Calculated properties

## rhenium dioxide trifluoride (ReO2F3) (P21/c), (100) slab, top layer F, then O
r²SCAN+rVV10 results
isotropic surface stress f (tensile positive): 0.0 N/m

## ordered TiGe0.75Si0.25(100) (P21/m), top layer 2 Ti, then 2 Ge
r²SCAN results
isotropic surface stress f (tensile positive): 1.6 N/m

## La2GeS(100) (I41/amd), top layer La2GeS, then La2GeS
r²SCAN+rVV10 results
isotropic surface stress f (tensile positive): 1.0 N/m

## MgGa2V3O8 (C2/m), (001) surface, ending in half a plane of Mg over Ga
r²SCAN results
isotropic surface stress f (tensile positive): 0.2 N/m

## PtSbSe(100) (P213), top layer SbSe, then 2 Pt
r²SCAN results
isotropic surface stress f (tensile positive): 2.8 N/m

## GdCd2(10-10) (P6/mmm), top layer Cd, then Gd
r²SCAN results
isotropic surface stress f (tensile positive): 0.9 N/m

## LaCuS2(11-1) (P21/c), top layer S, then Cu
r²SCAN results
isotropic surface stress f (tensile positive): -0.4 N/m

## Sr3Hg2(310) (P4/mbm), top layer Hg, then Sr
r²SCAN results
isotropic surface stress f (tensile positive): 0.3 N/m

## alpha-strontium diphosphate(011), top layer Sr, then O
r²SCAN results
isotropic surface stress f (tensile positive): -0.3 N/m

## Sb4Te3(10-11) (R-3m), top layer Te, then Sb
r²SCAN+rVV10 results
isotropic surface stress f (tensile positive): 0.7 N/m

## Sc2Ge3(101) (Immm), top layer half a plane of Ge, then Sc
r²SCAN results
isotropic surface stress f (tensile positive): 1.3 N/m

## pyrochlore Lu2Ru2O7(110), top layer half a plane of O, then half a plane of LuRu, half a plane of O and LuRuO3
r²SCAN results
isotropic surface stress f (tensile positive): 1.4 N/m